Calculated properties

Task: estimate the r²SCAN result for Ga substituting for Al (next to 6 Al, 3 Cu and 3 W) in WMoCu2Al8 (space group P312) (1 in 24).
Answer: density of states within about 0.4 eV of the Fermi level 0.543 states/eV per atom

Task: estimate the r²SCAN result for the neutral Se vacancy in orthorhombic LaPSe (space group Pnma, #62) (pure-element reservoirs, 24-atom supercell).
Answer: defect formation energy 2.99 eV

Task: estimate the r2SCAN+rVV10 result for S-site As in tetragonal Ga2S4Zn (space group P-42m, #111) (1 out of 16).
Answer: substitution energy 2.17 eV

Task: estimate the HISS result for a (10-10)-oriented surface of hexagonal OZr (12.1 Å slab).
Answer: work function 3.71 eV

Task: estimate the LDA result for orthorhombic B4NbTi2 (space group Immm, #71).
Answer: density of states within about 0.2 eV of the Fermi level 0.314 states/eV per atom

Task: estimate the rVV10 result for a sheet of V2Sn2S3Se5 (space group Cm) (1 layer) (remark: doubtful).
Answer: work function 5.78 eV

Task: estimate the PET-OMat-S (machine-learned potential) result for tetragonal Ge2Ru2Y (space group I4/mmm, #139).
Answer: energy of formation -0.64 eV/atom

Q: What does r²SCAN give for a (110)-oriented surface of monoclinic GeSe4Sn3 (space group P2/c, #13) (10.5 Å slab)?
A: The ionization energy is 4.24 eV.

Q: What does rMS-RPBEl give for a (11-20)-oriented surface of trigonal AlHf2MgNi4 (space group P-3m1, #164) (10.3 Å slab) (remark: doubtful: it includes the strain energy of another functional's geometry)?
A: The surface energy is 1.85 J/m2.

Q: What does DD-r2SCANH give for Na substituting for Rb in RbI3 (space group Pnma) (1 in 8)?
A: The theoretical widest gap near the Fermi level is 3.416 eV and the theoretical gap between filled and empty levels is 3.416 eV.

Q: What does r²SCAN give for a (001)-oriented surface of orthorhombic Au3InSn (space group Pmmn, #59) (9.8 Å slab)?
A: The density of states within about 0.2 eV of the Fermi level is 0.321 states/eV per atom.

Q: What does r²SCAN give for a neutral C interstitial in Sc14HfTi (space group Amm2) (32-atom cell)?
A: The density of states within about 0.4 eV of the Fermi level is 1.500 states/eV per atom.

Q: What does SevenNet-l3i5 (machine-learned potential) give for a neutral Cs interstitial in Cs2TiSb2 (space group Ibam) (30-atom cell, from the pure elements) (remark: doubtful)?
A: The defect formation energy is -0.61 eV.

Task: estimate the r²SCAN result for In substituting for Ge (site 4 of 5) in SnGe5Te6 (space group Cm) (1 in 15).
Answer: substitution energy -0.44 eV

Q: What does HSE06 give for neutral antisite Ga on the Os sublattice in orthorhombic Ga2Os (space group Fddd, #70) (36 atoms per supercell)?
A: The theoretical gap between filled and empty levels is 0.000 eV.

Task: estimate the PBEsol result for neutral antisite Ga on the Sc sublattice in hexagonal AuGaSc (space group P63/mmc, #194) (pure-element reservoirs, 36-atom supercell) (remark: doubtful).
Answer: defect formation energy 1.98 eV